First-principles data

With r2SCAN meta-GGA, we obtain for rhombohedral IrMn$_3$Hf$_2$ (R$\bar{3}$m) a compression modulus of 139 GPa.

Calculations on rhombohedral Sn$_4$Ag$_3$KGe$_3$Si$_3$As$_{12}$ (R3) with r2SCAN+rVV10 yield a compression modulus of 44 GPa.